Calculations on Zn2BeO3 in Cmc21 with hybrid DFT (HSE06) yield a heavier-carrier mean m* from HSE06 of 1.904 m_e.
Calculations on Li4VO4F in P21 (carriers: both) with hybrid DFT (HSE06) yield a heavier-carrier mean m* from HSE06 of 15.41 m_e.